Simulation summary

At the DFT-PBEsol level, ZrHfSi2O8 in P2 shows a highest Γ-point phonon frequency of the simulation cell of 916.6 cm-1. At the SevenNet-0 (machine-learned potential) level, NaLiS in F-43m shows a highest Γ-point phonon frequency of the simulation cell of 307.7 cm-1. According to SevenNet-0 (machine-learned potential), In3AlO6 in Cm has a highest Γ-point phonon frequency of the simulation cell of 660.6 cm-1. According to DFT-PBE, ordered CoSi0.75Ge0.25 in R3 has a highest Γ-point phonon frequency of the simulation cell of 407.6 cm-1 and a mixing enthalpy with respect to P213 CoSi and P213 CoGe of 19.60 meV atom⁻¹.